Simulation summary

Calculations on Nb2Cr3Ir [P63/mmc, no. 194] with DFT (r2SCAN) yield a resistivity times mean free path along worst axis of 33.3 ×10⁻¹⁶ Ω m².
With DFT (r2SCAN), we obtain for BiRhTe [P21/c, no. 14] a resistivity times mean free path along worst axis of 62.8 ×10⁻¹⁶ Ω m².